With the study of doping limits (r2SCAN+rVV10, against HSE06's band edges), we obtain for KCuZrS3 [Cmcm] an n-type doping limit below the CBM of -0.16 eV and a p-type Fermi level limit above Ev of -0.58 eV. Calculations on Mg2HgZnSe4 [I-42m] with the study of doping limits (r2SCAN+rVV10, against HSE06's band edges) yield an n-type doping limit below the CBM of -0.06 eV and a p-type Fermi level limit above Ev of 0.20 eV.